Simulation summary

DFT (LDA) gives SnHfSiO6 (space group P2, no. 3) a density of 3.973 g/cm³, a mean distance to the nearest neighbour of 1.750 Å, a lattice constant a of 5.547 Å, a lattice constant b of 6.273 Å, a lattice constant c of 5.673 Å and a β of the conventional cell of 116.9 °. PBE+U predicts that Cs4Ni3ZnF12 (space group R-3m, no. 166) has a net moment of 0.30 μB per atom. MACE-MPA-0 (machine-learned potential) gives WCr3O8 (space group Cmmm) (-1.6% biaxial strain in the (001) plane) a volume of 10.5 Å³ per atom. GFN1-xTB (tight binding) gives Co3NiSi4 (space group R3, no. 146) (at 4 GPa) a volume of 11.4 Å³ per atom. DFT-PBE predicts that Y2NiSiS6 (space group P4/mmm, no. 123) (remark: doubtful: it includes the strain energy of another functional's geometry) has an energy of formation of -0.97 eV per atom. rev-vdW-DF2 gives Sn2SiS4 (space group P21/c) (+1.5% uniaxial strain along [010]) a hole mass (harmonic mean over directions) of 1.270 m_e, an energy relative to the unstrained cell of 0.362 meV/atom and a uniaxial stress, positive in tension of 0.367 GPa. PBE+D3(BJ) predicts that AgSbBr4 (space group P3m1, no. 156) (remark: without LO-TO splitting) has a top optical phonon of 203 cm⁻¹. DFT-PBEsol gives Mn2FeTe3 (space group R-3c, no. 167) (at 4 GPa) a change in volume of -9.011 %. PBE0@PBE predicts that Ca2YTaF12 (space group C222) has a calculated smallest direct gap of 7.889 eV. MACE-MPA-0 (machine-learned potential) predicts that In2GaAlSb4 (space group Pmm2, no. 25) has a shear modulus (Hill average) of 20.71 GPa, a Young's modulus (Hill average) of 53.96 GPa, a Poisson's ratio (Hill average) of 0.303, a Vickers hardness (empirical estimate) of 3.127 GPa, a longitudinal speed of sound in a polycrystal of 3.775 km/s and a transverse speed of sound in a polycrystal of 2.007 km/s. DFT-PBEsol predicts that Ga2AlP3 (space group Imm2, no. 44) has a calculated band gap of 1.48 eV. DFT-PBEsol gives SrSe (space group Fm-3m, no. 225) (on the lattice of SrTe) a mean electronic relative permittivity of 5.088, a long-wavelength refractive index (mean over directions) of 2.256 and a birefringence (extraordinary less ordinary index) of 0.000. In the lab, unstrained SrSe (Fm-3m) shows a refractive index of 2.22 (at 589 nm). In the lab, unstrained SrSe (rock-salt, Fm-3m) shows an electronic permittivity of 4.9.